1. Mg2Hg2Te3Se (Pm): r²SCAN bulk modulus K 41 GPa
2. ordered PbS0.25Se0.75 (C2/m): LDA bulk modulus K 60 GPa
3. Al2S2Se (I4_1md): r²SCAN bulk modulus K 33 GPa
4. Ag2PbBr4 (C2/m): MACE-MPA-0 (machine-learned potential) (remark: doubtful: the cell is unstable against strain in DFT) bulk modulus K 14 GPa
5. FePdAl2 (P4/mmm): SevenNet-l3i5 (machine-learned potential) bulk modulus K 228 GPa
6. Cs3InF4 (R3m): PET-MAD-S 1.6+D3(BJ) (machine-learned potential) bulk modulus K 23 GPa
7. Co3Cu2Al2 (R3m): EAM (force field) bulk modulus K 90 GPa
8. Ta5Mo4Ni (P4/mmm): GGA-PBEsol bulk modulus K 239 GPa